Calculated properties

MgSiAsP (Cc, No. 9), holes; r²SCAN + spin-orbit coupling; (PF/τ)_max (300 K): 28 ×10¹⁰ W/(m K² s); (PF/τ)_max (600 K): 52 ×10¹⁰ W/(m K² s); (PF/τ)_max (900 K): 62 ×10¹⁰ W/(m K² s)
PbAgLa (P6₃mc, No. 186), holes; r²SCAN + spin-orbit coupling (remark: The undoped crystal's own electrons and holes change the coefficient by 10 μV/K or more up to 10²⁰ per cm³ at 300 K, up to 10²⁰ at 600 K and up to 10²⁰ at 900 K, and the second set's often at heavier doping and lower temperature too. Those values, of which some even have their sign reversed, hang on the overlap, and on giving electrons and holes the same relaxation time. r2SCAN can close a real gap); (PF/τ)_max (300 K): 3.2 ×10¹⁰ W/(m K² s); (PF/τ)_max (600 K): 11 ×10¹⁰ W/(m K² s); (PF/τ)_max (900 K): 18 ×10¹⁰ W/(m K² s)
Bi₂Se₂S (R-3m, No. 166), electrons; r²SCAN + spin-orbit coupling (remark: The undoped crystal's own electrons and holes change the coefficient by 10 μV/K or more up to 10¹⁸ per cm³ at 300 K, up to 10¹⁹ at 600 K and up to 10¹⁹ at 900 K, and the second set's often at heavier doping and lower temperature too. Those values hang on the gap, and on giving electrons and holes the same relaxation time. r2SCAN usually makes a gap too narrow. HSE06 gives these bands a gap of 0.13 eV); (PF/τ)_max (300 K): 1.9 ×10¹⁰ W/(m K² s); (PF/τ)_max (600 K): 6.4 ×10¹⁰ W/(m K² s); (PF/τ)_max (900 K): 12 ×10¹⁰ W/(m K² s)
PbSe2 (Pa-3), holes; HSE06 + spin-orbit coupling; (PF/τ)_max (300 K): 3.1 ×10¹⁰ W/(m K² s); (PF/τ)_max (600 K): 10 ×10¹⁰ W/(m K² s); (PF/τ)_max (900 K): 21 ×10¹⁰ W/(m K² s)
iridarsenite (IrAs2) (P21/c), holes; r²SCAN + spin-orbit coupling (remark: The undoped crystal's own electrons and holes change the coefficient by 10 μV/K or more up to 10¹⁸ per cm³ at 900 K, and the second set's often at heavier doping and lower temperature too. Those values hang on the gap, and on giving electrons and holes the same relaxation time. r2SCAN usually makes a gap too narrow. HSE06 gives these bands a gap of 1.28 eV); (PF/τ)_max (300 K): 25 ×10¹⁰ W/(m K² s); (PF/τ)_max (600 K): 62 ×10¹⁰ W/(m K² s); (PF/τ)_max (900 K): 89 ×10¹⁰ W/(m K² s)
CuHfGe (I4/mmm, No. 139), electrons; r²SCAN + spin-orbit coupling (remark: The undoped crystal's own electrons and holes change the coefficient by 10 μV/K or more up to 10²¹ per cm³ at 300 K, up to 10²¹ at 600 K and up to 10²¹ at 900 K, and the second set's often at heavier doping and lower temperature too. Those values, of which some even have their sign reversed, hang on the overlap, and on giving electrons and holes the same relaxation time. HSE06 gives these bands no gap); (PF/τ)_max (300 K): 0.0019 ×10¹⁰ W/(m K² s)
Ba(H2PO2)2 (Ccce), electrons; HSE06 + spin-orbit coupling; (PF/τ)_max (300 K): 3.7 ×10¹⁰ W/(m K² s); (PF/τ)_max (600 K): 10 ×10¹⁰ W/(m K² s); (PF/τ)_max (900 K): 19 ×10¹⁰ W/(m K² s)
AlHg₂AgTe₄ (I-42m, No. 121), holes; r²SCAN + spin-orbit coupling (remark: The undoped crystal's own electrons and holes change the coefficient by 10 μV/K or more up to 10¹⁸ per cm³ at 600 K and up to 10¹⁹ at 900 K, and the second set's often at heavier doping and lower temperature too. Those values, of which some even have their sign reversed, hang on the gap, and on giving electrons and holes the same relaxation time. r2SCAN usually makes a gap too narrow. HSE06 gives these bands a gap of 0.74 eV); (PF/τ)_max (300 K): 5.9 ×10¹⁰ W/(m K² s); (PF/τ)_max (600 K): 18 ×10¹⁰ W/(m K² s); (PF/τ)_max (900 K): 32 ×10¹⁰ W/(m K² s)
barium monosilicide (BaSi) (Cmcm, No. 63), electrons; HSE06 + spin-orbit coupling; (PF/τ)_max (300 K): 0.58 ×10¹⁰ W/(m K² s); (PF/τ)_max (600 K): 4.6 ×10¹⁰ W/(m K² s); (PF/τ)_max (900 K): 11 ×10¹⁰ W/(m K² s)
AlLi₅S₄ (P2₁/m, No. 11), electrons; HSE06 + spin-orbit coupling; max. power factor/τ (Seebeck magnitude ≥ 100 μV/K, T = 300 K): 7.5 ×10¹⁰ W/(m K² s)
ordered Hf₀.₅Zr₀.₅O₂ (P-4m2, No. 115), electrons; HSE06 + spin-orbit coupling; (PF/τ)_max (300 K): 12 ×10¹⁰ W/(m K² s); (PF/τ)_max (600 K): 33 ×10¹⁰ W/(m K² s); (PF/τ)_max (900 K): 50 ×10¹⁰ W/(m K² s)
CuMgLaP₂ (P3m1, No. 156), electrons; r²SCAN + spin-orbit coupling (remark: The undoped crystal's own electrons and holes change the coefficient by 10 μV/K or more up to 10¹⁸ per cm³ at 600 K and up to 10¹⁹ at 900 K, and the second set's often at heavier doping and lower temperature too. Those values hang on the gap, and on giving electrons and holes the same relaxation time. r2SCAN usually makes a gap too narrow. HSE06 gives these bands a gap of 1.03 eV); max. power factor/τ (Seebeck magnitude ≥ 100 μV/K, T = 300 K): 13 ×10¹⁰ W/(m K² s)